Simulation summary

rhombohedral NiMnS<sub>3</sub> (nickel manganese sulfide) in R-3; r²SCAN; bulk modulus K: 92 GPa
Cs2LiTmBr6 in Fm-3m; r2SCAN+rVV10; ΔE<sub>f</sub>: -2.10 eV atom⁻¹
orthorhombic Ag<sub>3</sub>Au<sub>2</sub>Zn<sub>2</sub> intermetallic in Immm; r²SCAN; bulk modulus K: 112 GPa
AgAuIn2O4 in P-6m2; r²SCAN; D(E<sub>F</sub>): 0.024 per eV per atom